Simulation summary

[r²SCAN+rVV10] acetylacetone (enol) adsorbed on α-quartz SiO2(0001) with 9.7 F per nm², adsorbed as the whole molecule, 0.70 per square nanometre: shortest adsorbate-surface O(ads)···F(surf) contact (non-bonded) = 2.69 Å